Calculated properties

| Formula | Symmetry | System | Functional | Remark | Strain normal to the (010) plane [%] |
|---|---|---|---|---|---|
| Cu3TaAs2I2 | Cmm2 | +0.75% biaxial strain in the (010) plane | GGA-PBEsol | - | -0.557 |
| CuV2O6 | P-1 | -1.5% biaxial strain in the (010) plane | GGA-PBEsol | doubtful | -3.679 |
| SnGe2O6 | C2 | +1% equibiaxial strain in (010) | GGA-PBEsol | - | -0.659 |
| monoclinic sodium hydroxide | - | +2.25% equibiaxial strain in (010) | GGA-PBEsol | - | -0.710 |
| Hf2NiCu | Amm2 | -0.8% equibiaxial strain in (010) | GGA-PBEsol | doubtful | 0.986 |
| AuInO3 | C2/c | -1% equibiaxial strain in (010) | GGA-PBE | - | 0.431 |
| CuP2 (copper diphosphide) | P2_1/c | +0.5% equibiaxial strain in (010) | GGA-PBE | doubtful | -0.444 |
| Ni2InBi | Pmn2_1 | +4.5% equibiaxial strain in (010) | GGA-PBE | - | -6.127 |
| Ba2ScNbO6 | Pmm2 | -1.2% biaxial strain in the (010) plane | GGA-PBEsol | - | 0.781 |
| TaNbO5 | Pmc21 | +1.2% biaxial strain in the (010) plane | GGA-PBEsol | - | 0.168 |